Simulation summary

crystal, space group, system, functional, remark, result
Ta4Co3Ru5Al4, No. 215, -, DFT (r2SCAN), -, density of states within about 0.4 eV of the Fermi level 0.252 states/eV per atom; spin polarisation near the Fermi level 93.79 %; largest spin moment on one atom 1.207 μB; energy of mixing from TaCo2Al and TaRu2Al in the Fm-3m structure 59.78 meV/atom
Nb6Mo5Rh, C2/m, "neutral Mo vacancy (site 3 of 3), 24-atom cell", hybrid DFT (HSE06), -, density of states within about 0.4 eV of the Fermi level 0.536 states/eV per atom
InAl3N2P2, No. 156, "Si incorporated on the Al sublattice (site 2 of 3), 1 out of 12", HISS+SOC, -, density of states within about 0.4 eV of the Fermi level 0.100 states/eV per atom
Ca4Cu6AlInSn8, No. 121, -, DFT (PBEsol), -, density of states within about 0.4 eV of the Fermi level 0.266 states/eV per atom; energy of mixing from Ca2Cu3AlSn4 and Ca2Cu3InSn4 in the P-4m2 structure -1.226 meV/atom
A15 Ta3Au, -, "Re incorporated on the Ta sublattice, 1 out of 24", r²SCAN-L, -, density of states within about 0.4 eV of the Fermi level 1.058 states/eV per atom
Sc6Si2Te3Se, P-1, "neutral Sc-on-Si antisite, 36-atom cell", hybrid DFT (HSE06), -, density of states within about 0.4 eV of the Fermi level 0.376 states/eV per atom
Ta2Nb4As3P3, No. 8, "neutral Ta vacancy (next to 2 As and 4 P), 36-atom supercell", hybrid DFT (HSE06), -, density of states within about 0.4 eV of the Fermi level 0.275 states/eV per atom
ErCo2Si2, No. 139, "Al incorporated on the Si sublattice, doped with 25% aluminum", MS0, "doubtful: the cells may be in different spin or electronic states, so their differences needn't come from the stated change", density of states within about 0.4 eV of the Fermi level 0.555 states/eV per atom; spin polarisation near the Fermi level -34.00 %; net spin moment of the cell 5.952 μB; largest spin moment on one atom 2.885 μB
YIr4B4, No. 86, -, DFT (r2SCAN), -, density of states within about 0.4 eV of the Fermi level 0.286 states/eV per atom
MgCuIn4, No. 140, "neutral In vacancy, 24-atom supercell", r²SCAN+SOC, -, density of states within about 0.4 eV of the Fermi level 0.350 states/eV per atom
niobium gallium carbide MAX phase, -, "W incorporated on the Nb sublattice, 1 out of 16", EV93, -, density of states within about 0.4 eV of the Fermi level 0.394 states/eV per atom
InCrO2, No. 166, "Mg incorporated on the In sublattice, 1 out of 7", rMS-RPBEl, -, density of states within about 0.4 eV of the Fermi level 0.251 states/eV per atom; spin polarisation near the Fermi level 83.59 %; net spin moment of the cell 20.36 μB; largest spin moment on one atom 2.826 μB
Hf3ZrBi2As2, No. 156, -, DFT (PBEsol), -, density of states within about 0.4 eV of the Fermi level 0.300 states/eV per atom
BaW3Se3, No. 176, -, vdW-DF-cx, doubtful, density of states within about 0.4 eV of the Fermi level 0.362 states/eV per atom
TaNb5S8, No. 6, -, DFT (r2SCAN), -, density of states within about 0.4 eV of the Fermi level 0.413 states/eV per atom; energy of mixing from Nb3S4 and Ta3S4 in the P63/m structure -2.350 meV/atom
Sr3Pt7Au2, C2/m, "Ag substituting for Au, 1 in 6", HISS, -, density of states within about 0.4 eV of the Fermi level 0.381 states/eV per atom
ZrNi4P2, P42/mnm, "neutral Zr vacancy, 28-atom cell", DFT (r2SCAN), -, density of states within about 0.4 eV of the Fermi level 0.664 states/eV per atom
Hf2Ta3Nb3C8, No. 12, "Mn incorporated on the Hf sublattice, 1 out of 4", r²SCAN+rVV10, -, density of states within about 0.4 eV of the Fermi level 0.350 states/eV per atom; spin polarisation near the Fermi level 14.44 %; net spin moment of the cell 3.713 μB; largest spin moment on one atom 3.525 μB
HfBC, P-6m2, -, mBEEF, -, density of states within about 0.4 eV of the Fermi level 0.316 states/eV per atom
MgZnSn, Cmc21, -, OFR2, doubtful, density of states within about 0.4 eV of the Fermi level 0.242 states/eV per atom
BaIrSnGe, No. 129, -, r²SCAN+D3(BJ), -, density of states within about 0.4 eV of the Fermi level 0.378 states/eV per atom
MgPd2Ga, No. 194, -, optPBE-vdW, -, density of states within about 0.4 eV of the Fermi level 0.392 states/eV per atom
FeIr6Ga5, No. 12, -, r²SCAN+rVV10, -, density of states within about 0.4 eV of the Fermi level 0.470 states/eV per atom; spin polarisation near the Fermi level -19.49 %; largest spin moment on one atom 3.399 μB
Hf2TaS4Te2, P3m1, -, r²SCAN+D3(BJ), -, density of states within about 0.4 eV of the Fermi level 0.342 states/eV per atom
Hf4ZrSe8Te2, No. 156, "neutral Te-on-Se antisite defect (site 3 of 8), 45-atom supercell", rev-vdW-DF2, -, density of states within about 0.4 eV of the Fermi level 0.199 states/eV per atom
6R-tantalum disulfide, No. 160, "Au incorporated on the Ta sublattice (site 1 of 2), 1 out of 8", hybrid DFT (HSE06), -, density of states within about 0.4 eV of the Fermi level 0.398 states/eV per atom
CaMg14Zr, No. 187, "neutral Ca-on-Mg antisite defect (next to 2 Ca and 10 Mg), 32-atom supercell", DFT (PBEsol), -, density of states within about 0.4 eV of the Fermi level 0.579 states/eV per atom
Nb2PtGa3, No. 194, -, DFT (LDA), -, density of states within about 0.4 eV of the Fermi level 0.385 states/eV per atom
V8Ga2C3N3, P-3m1, "Ta substituting for V (next to 3 N), 4.17% Ta", DFT (PBEsol), -, density of states within about 0.4 eV of the Fermi level 0.597 states/eV per atom
SrMg2Rh2, No. 139, "Al incorporated on the Mg sublattice, 1 out of 10", DFT (PBEsol), -, density of states within about 0.4 eV of the Fermi level 0.431 states/eV per atom
Nb5Cu4Si4, No. 87, "Au incorporated on the Cu sublattice, doped with 25% gold", DFT (r2SCAN), -, density of states within about 0.4 eV of the Fermi level 0.328 states/eV per atom
Ta11Mo5, No. 6, "neutral Mo-on-Ta antisite defect (site 2 of 8), 32-atom supercell", hybrid DFT (HSE06), -, density of states within about 0.4 eV of the Fermi level 0.829 states/eV per atom